amorphous In-Ga mixed oxide with a molar In-to-Ga ratio of 1:1, Ga atom (bonded to 4 O; 2.46 Å from the defect) at interstitial H (charge -1; as a hydroxyl; nearest metals Ga at 2.4 Å, Ga at 2.5 Å, Ga at 2.5 Å, Ga at 2.8 Å and In at 2.9 Å) by r2SCAN (remark: not checked against measurements; a learned potential made the glass; it may ionize in a larger cell; metals trap two of the electrons, and in HSE06 such forms are almost never as stable as charge +1; includes a lasting rearrangement of the glass; without the cell's charged background, about 0.2 eV higher per unit of positive charge; with the core hole its sign may differ) → initial-state Ga 1s binding-energy shift (relative to its element's mean in the defect-free film) -0.09 eV, initial-state Ga 1s binding-energy shift (relative to the same atom without the defect) 0.02 eV
a-InGaZnO4 obtained at a quenching rate of 270 K ps⁻¹, Ga atom (bonded to 4 O; 2.19 Å from the defect) at interstitial H (charge -1; as a hydroxyl; nearest metals Ga at 2.2 Å, In at 2.6 Å, In at 2.6 Å, Zn at 2.9 Å and In at 3.4 Å) by r2SCAN (remark: not checked against measurements; a learned potential made the glass; it may ionize in a larger cell; metals trap two of the electrons, and in HSE06 such forms are almost never as stable as charge +1; without the cell's charged background, about 0.2 eV higher per unit of positive charge; with the core hole its sign may differ) → initial-state Ga 1s binding-energy shift (relative to its element's mean in the defect-free film) -0.21 eV, initial-state Ga 1s binding-energy shift (relative to the same atom without the defect) -0.17 eV
amorphous Ga-Zn mixed oxide with a molar Ga-to-Zn ratio of 5:1, Ga atom (bonded to 4 O; 3.86 Å from the defect) at an O vacancy holding one H (charge +1; as H on metal; the missing O was bonded to 3 Ga; nearest metals Ga at 1.8 Å, Ga at 2.0 Å, Ga at 2.0 Å, Zn at 3.2 Å and Ga at 3.4 Å) by r2SCAN (remark: not checked against measurements; a learned potential made the glass; includes a lasting rearrangement of the glass; without the cell's charged background, about 0.2 eV higher per unit of positive charge; with the core hole its sign may differ) → initial-state Ga 1s binding-energy shift (relative to its element's mean in the defect-free film) -0.32 eV, initial-state Ga 1s binding-energy shift (relative to the same atom without the defect) 0.03 eV
amorphous Ga2O3, Ga atom (bonded to 4 O; 3.36 Å from the defect) at an O vacancy holding one H (charge +1; as H on metal; the missing O was bonded to 4 Ga; nearest metals Ga at 1.8 Å, Ga at 2.1 Å, Ga at 2.2 Å, Ga at 2.3 Å and Ga at 3.4 Å) by r2SCAN (remark: not checked against measurements; a learned potential made the glass; without the cell's charged background, about 0.2 eV higher per unit of positive charge; with the core hole its sign may differ) → initial-state Ga 1s binding-energy shift (relative to its element's mean in the defect-free film) 0.26 eV, initial-state Ga 1s binding-energy shift (relative to the same atom without the defect) 0.19 eV
amorphous In-Ga oxide (In:Ga = 3:1), Ga atom (bonded to 4 O; 2.73 Å from the defect) at an O vacancy (charge 0; the missing O was bonded to 1 In and 2 Ga; nearest metals Ga at 1.5 Å, In at 1.9 Å, Ga at 2.4 Å, Ga at 2.7 Å and Ga at 3.5 Å) by r2SCAN (remark: not checked against measurements; a learned potential made the glass; with the core hole its sign may differ) → initial-state Ga 1s binding-energy shift (relative to its element's mean in the defect-free film) -0.10 eV, initial-state Ga 1s binding-energy shift (relative to the same atom without the defect) 0.12 eV
amorphous In-Ga-Zn oxide (In:Ga:Zn = 1:3:2), Ga atom (bonded to 4 O; 3.64 Å from the defect) at interstitial H (charge -1; as H on metal; nearest metals Zn at 1.8 Å, In at 1.8 Å, Ga at 2.6 Å, Zn at 2.9 Å and Zn at 3.0 Å) by r2SCAN (remark: not checked against measurements; a learned potential made the glass; usually not the lowest form at this charge; without the cell's charged background, about 0.2 eV higher per unit of positive charge; with the core hole its sign may differ) → initial-state Ga 1s binding-energy shift (relative to its element's mean in the defect-free film) 0.06 eV, initial-state Ga 1s binding-energy shift (relative to the same atom without the defect) -0.03 eV
amorphous In-Ga-Zn-O (In:Ga:Zn = 4:2:3), Ga atom (bonded to 4 O; 3.26 Å from the defect) at an O vacancy holding two H (charge +2; as one H on metal and a hydroxyl; the missing O was bonded to 1 In, 1 Ga and 2 Zn; nearest metals Ga at 1.8 Å, Zn at 2.1 Å, In at 2.5 Å, Zn at 2.9 Å and Zn at 3.5 Å) by r2SCAN (remark: not checked against measurements; a learned potential made the glass; without the cell's charged background, about 0.2 eV higher per unit of positive charge; with the core hole its sign may differ) → initial-state Ga 1s binding-energy shift (relative to its element's mean in the defect-free film) 0.06 eV, initial-state Ga 1s binding-energy shift (relative to the same atom without the defect) 0.08 eV
amorphous In-Ga-Zn oxide (In:Ga:Zn = 1:2:1), Ga atom (bonded to 4 O; 3.08 Å from the defect) at an O vacancy holding one H (charge -1; as H on metal; the missing O was bonded to 1 In, 2 Ga and 1 Zn; nearest metals Ga at 1.6 Å, In at 1.8 Å, Ga at 2.1 Å, Zn at 2.6 Å and Zn at 3.6 Å) by r2SCAN (remark: not checked against measurements; a learned potential made the glass; metals trap two of the electrons, and in HSE06 such forms are almost never as stable as charge +1; without the cell's charged background, about 0.2 eV higher per unit of positive charge; with the core hole its sign may differ) → initial-state Ga 1s binding-energy shift (relative to its element's mean in the defect-free film) -0.47 eV, initial-state Ga 1s binding-energy shift (relative to the same atom without the defect) -0.16 eV
amorphous In-Ga-Zn-O (In:Ga:Zn = 2:1:3), Ga atom (bonded to 5 O; 2.66 Å from the defect) at an O vacancy holding one H (charge -1; as H on metal; the missing O was bonded to 1 In, 2 Ga and 1 Zn; nearest metals Ga at 1.3 Å, In at 1.7 Å, Zn at 2.7 Å, Ga at 3.1 Å and Zn at 3.3 Å) by r2SCAN (remark: not checked against measurements; a learned potential made the glass; metals trap two of the electrons, and in HSE06 such forms are almost never as stable as charge +1; without the cell's charged background, about 0.2 eV higher per unit of positive charge; with the core hole its sign may differ) → initial-state Ga 1s binding-energy shift (relative to its element's mean in the defect-free film) -0.30 eV, initial-state Ga 1s binding-energy shift (relative to the same atom without the defect) -0.21 eV
amorphous In-Ga-Zn oxide (In:Ga:Zn = 1:3:6), Ga atom (bonded to 4 O; 3.90 Å from the defect) at interstitial H (charge +1; as a hydroxyl; nearest metals Ga at 2.4 Å, Zn at 2.6 Å, Zn at 2.7 Å, Zn at 2.8 Å and Ga at 3.2 Å) by r2SCAN (remark: not checked against measurements; a learned potential made the glass; without the cell's charged background, about 0.2 eV higher per unit of positive charge; with the core hole its sign may differ) → initial-state Ga 1s binding-energy shift (relative to its element's mean in the defect-free film) -0.17 eV, initial-state Ga 1s binding-energy shift (relative to the same atom without the defect) 0.13 eV
amorphous In-Ga-Zn-O (In:Ga:Zn = 3:1:2), Ga atom (bonded to 4 O; 3.89 Å from the defect) (the higher in shift of 2 such) at an O vacancy holding two H (charge 0; as two H on metals; the missing O was bonded to 4 In; nearest metals In at 1.9 Å, In at 2.2 Å, In at 2.4 Å, In at 2.4 Å and Ga at 3.4 Å) by r2SCAN (remark: not checked against measurements; a learned potential made the glass; with the core hole its sign may differ) → initial-state Ga 1s binding-energy shift (relative to its element's mean in the defect-free film) -0.05 eV, initial-state Ga 1s binding-energy shift (relative to the same atom without the defect) -0.04 eV
amorphous In-Ga-Zn-O (In:Ga:Zn = 5:1:3), Ga atom (bonded to 4 O; 3.78 Å from the defect) at an O vacancy holding one H (charge +1; as H on metal; the missing O was bonded to 3 In and 1 Zn; nearest metals Zn at 1.8 Å, In at 2.2 Å, In at 2.3 Å, In at 2.5 Å and In at 3.6 Å) by r2SCAN (remark: not checked against measurements; a learned potential made the glass; without the cell's charged background, about 0.2 eV higher per unit of positive charge; with the core hole its sign may differ) → initial-state Ga 1s binding-energy shift (relative to its element's mean in the defect-free film) 0.53 eV, initial-state Ga 1s binding-energy shift (relative to the same atom without the defect) 0.22 eV